{"compound": "unsupported 8-cation-layer (011) slab cleaved from ferroelectric o-HfO2 (Pca21)", "system": "polarized along c, with NH2⁻ and H⁺ bound to the positive and negative surfaces respectively, each at a coverage of 1 per 37 Å²", "method": "PBEsol on r2SCAN+rVV10 geometries", "remark": "not checked against measurements; rough, as the bare film leaves this phase", "E_ads per charge pair put on the faces of the bare film by taking up NH3 (negative if favourable) [eV]": -0.373}
{"compound": "a free-standing (100) film of 2 cation layers cut from polar orthorhombic (Pca21) Hf0.5Zr0.5O2", "system": "polar axis c, Hf and Zr in alternate planes, with 2 H2O taken up on each face per 26 Å² cell", "method": "PBEsol on r2SCAN+rVV10 geometries", "remark": "the same calculation in r2SCAN+rVV10 missed its lab check; rough, as the bare film leaves this phase", "adsorption energy per H2O relative to the bare film (negative if favorable) [eV]": -1.218}
{"compound": "a free-standing (011) film of 8 cation layers cut from polar orthorhombic (Pca21) ZrO2", "system": "polar axis c, with 1 × (O replaced by N on the positive face and O replaced by F on the negative face) per 38 Å² cell", "method": "PBEsol on r2SCAN+rVV10 geometries", "remark": "not checked against measurements; rough, as the bare film leaves this phase", "energy change from the bare film (per pair of charges put on the faces, taking up HF and NH3 and giving off H2O, negative if favorable) [eV]": 1.919}